First-principles data

MeNH2 adsorbed on bare Ru(0001), undissociated, 0.99 molecules/nm²
functional: RPBE
shortest bond from adsorbate N to surface Ru: 2.27 Å